Computed values

[LDA] ScNbZr2H6 (Amm2), at 1.5 GPa: N(E) within ~0.2 eV of E_F = 0.569 states/eV per atom
[PBEsol] CuPdNiIn (F-43m, #216): theoretical band gap E_g = 0.0 eV
[PBE] Cu4SnN4 (P-43m, #215): N(E) within ~0.2 eV of E_F = 0.708 states/eV per atom
[PBEsol] Mn2FeNi9 (Cmmm, #65), +1% (001) biaxial strain: maximum distance from Ni to its first-shell neighbors = 2.521 Å, (001) out-of-plane strain = -1.141 %
[PBE] K2PtH4 (I4/mmm, #139), -2.4% [100] uniaxial strain: theoretical band gap E_g = 2.6 eV
[r2SCAN] K4CdP2 (R-3m, #166), +0.8% [11-20] uniaxial strain (remark: doubtful): hole effective mass m_h* harmonically averaged over directions = 2.345 m_0
[PBE] MgHgSe2 (R3m): V/N = 29 A^3/atom
[PBE] Hf3SnS8 (P-4m2, #115): volumetric mass density = 5.963 g/cm³, average nearest-neighbor distance = 2.519 Å, unit-cell edge length a = 4.375 Å, lattice parameter c = 13.25 Å, average distance from the Sn site to its 4 nearest neighbors = 2.570 Å
[PBEsol] Ga2AlAs3 (P3m1, #156): formation energy from the elements = -0.4 eV/atom
[PET-OMat-S (machine-learned potential)] LiBiTiSnO6 (R3), +1.5% uniaxial strain along [11-20]: V/N = 12 A^3/atom
[PBEsol] YInAl2N4 (P2/m, #10): conduction-band effective mass = 0.31 m_0
[PBEsol] MgZrN2 (Ima2): theoretical minimum direct band gap = 0.353 eV
[HSEsol] WTe2, 2D slab (remark: doubtful: the step to a band edge, which was taken from another method's bands, may not hold here): theoretical band gap E_g = 1.7 eV
[PBE+D3(BJ)+SOC] SnO (Pmn21, #31), +0.5% (010) biaxial strain (remark: doubtful: it relaxed to a cell whose proportions differ from the given one's by over 8%): theoretical band gap E_g = 1.1 eV [measured: unstrained SnO (P4/nmm): band gap = 0.7 eV (indirect, optical absorption)]
[GFN1-xTB (tight binding)] ordered Ge0.4Si0.6 (Cm, #8): V/N = 23 A^3/atom
[HSE06@PBE] BePbSSe (P3m1, #156): theoretical minimum direct band gap = 1.288 eV
[SCAN] ordered GaSb0.25As0.75 (P-43m, #215), +1.5% [110] uniaxial strain (remark: doubtful: so small a gap may close between the k-points): theoretical band gap E_g = 0.1 eV [measured: GaSb0.25As0.75 (alloy, F-43m): band gap = 1.08 eV (film, 300 K, photoemission)]
[PBEsol] ordered InP0.75As0.25 (R3m, #160), +2% equibiaxial strain in (0001), other strain components zero: average nearest-neighbor distance = 2.580 Å, minimum first-shell distance around As = 2.635 Å, maximum distance from As to its first-shell neighbors = 2.653 Å
[r²SCAN+D3(BJ)-ATM] BaZnOS (Cmcm, #63), -3% [100] uniaxial strain: theoretical minimum direct band gap = 3.151 eV
[PET-OMat-S (machine-learned potential)] FeCo2Ni (Pmmm, #47): formation energy from the elements = 0.0 eV/atom
[HSE06+D3(BJ)] InAlS3 (P63/mmc, #194): theoretical band gap E_g = 2.0 eV
[HSE06] Pb2Se2VO8Cl (P21, #4), under 2 GPa pressure: theoretical band gap E_g = 2.3 eV [measured: Pb2Se2VO8Cl (monoclinic) at ambient pressure: band gap = 2.41 eV]
[r2SCAN] V2Se2O11 (C2/c, #15): magnetic moment = 0.0 Bohr magnetons per atom
[r2SCAN] brownmillerite Ca2MnAlO5: maximum site-projected spin moment = 3.730 Bohr magnetons